Computed values

Compound	Case	Theory	Remark	Result
a-In-Zn-O (cation ratio In:Zn = 1:5)	O atom (of those within 4 Å) whose 1s level changes most at an O vacancy holding two H (charge 0)	HSE06 ΔSCF on r2SCAN geometries	not checked against measurements; a learned potential made the glass	core-level O 1s binding-energy shift (relative to its element's mean in the defect-free film, mean over 6 sites) -0.39 eV; core-level O 1s binding-energy shift (relative to its element's mean in the defect-free film, lowest of 6 sites) -0.84 eV; core-level O 1s binding-energy shift (relative to its element's mean in the defect-free film, highest of 6 sites) 0.18 eV; scatter (1σ) of the core-level O 1s binding-energy shift (over 6 sites) 0.36 eV
clean Cu(111)	O atom (bonded to P, and to Cu of the surface) of intact adsorbed BuPO3H2, coverage 0.67 per nm²	RPBE ΔSCF on r2SCAN+rVV10 geometries	not checked against measurements	core-level O 1s binding-energy shift (relative to O bonded to P in gaseous BuPO3H2, after adding the adsorbate-free surface's work function) -0.71 eV
a-In-Zn-O (cation ratio In:Zn = 1:3)	O atom (neighbours Zn at 1.95 Å (which has 3 O), Zn at 1.98 Å (4 O), Zn at 2.10 Å (3 O), In at 2.22 Å (6 O), Zn at 2.41 Å (4 O); 2.23 Å from the defect) at an O vacancy with one H 3.7 Å away (charge -1; as H on metal; the missing O was bonded to 4 Zn; the metals nearest to the vacant site are Zn at 1.3 Å, Zn at 1.7 Å, Zn at 1.7 Å, Zn at 2.8 Å and In at 3.3 Å)	r2SCAN ΔSCF	not checked against measurements; a learned potential made the glass; it may ionize in a larger cell; metals trap two of the electrons, and in HSE06 such forms are almost never as stable as charge +1; includes a lasting rearrangement of the glass; without the cell's charged background, about 0.2 eV higher per unit of positive charge	core-level O 1s binding-energy shift (relative to its element's mean in the defect-free film) -0.54 eV
all-amorphous HfO2-on-InGaZnO4 stack	O atom (bonded to 3 Hf at 2.04 to 2.13 Å; 2.7 Å from the defect's centre; 1.7 Å into the amorphous HfO2 from the interface) at an O vacancy with added H (charge +3; 2.7 Å into the amorphous HfO2 from the interface) in a stack	PBEsol ΔSCF on HSE06 geometries	atoms' shifts narrowly missed their lab check; one small model of the interface; includes a wider rearrangement of the stack; atoms move off their sites; the passivant doesn't stay bonded at the defect	core-level O 1s binding-energy shift (relative to the same atom without the defect) 0.54 eV; initial-state part of the O 1s shift (relative to the same atom without the defect) 0.46 eV; final-state (screening) part of the O 1s shift (relative to the same atom without the defect) 0.08 eV